Zr6Ru2LiZn3 (space group I4mm) / LDA (VWN) (remark: doubtful: it includes the strain energy of another functional's geometry) / mixing enthalpy with respect to P4/mmm Zr3RuZn2 and P4/mmm Zr3RuLi2 -25.26 meV/atom